Computed values

Formula & Symmetry & Case & Method & Result & expt. \\
\hline
BaInAuGe2 & #107 & neutral missing Ge atom (V_Ge), supercell of 25 atoms & DFT-HSE06 & density of states N(E) averaged over approximately EF ± 0.4 eV 0.355 states/eV per atom & - \\
MnGaGe & #129 & - & DFT-HSE06 & density of states N(E) averaged over approximately EF ± 0.4 eV 0.319 states/eV per atom; electron spin polarization in an energy window around EF -27.15 %; maximum spin magnetic moment on a single atom 3.428 μ_B & ordered moment 1.66 μB (Cu2Sb type, for Mn, M(I) site) \\
Ti4Co4Cu4Ga2AlIn & I-42m & - & DFT-r2SCAN & density of states N(E) averaged over approximately EF ± 0.4 eV 0.751 states/eV per atom; alloy formation enthalpy from the P-4m2 parent compounds Ti2Co2Cu2GaAl and Ti2Co2Cu2GaIn -2.218 meV atom⁻¹ & - \\
MnAlB & #10 & - & optB86b-vdW & density of states N(E) averaged over approximately EF ± 0.4 eV 0.509 states/eV per atom & - \\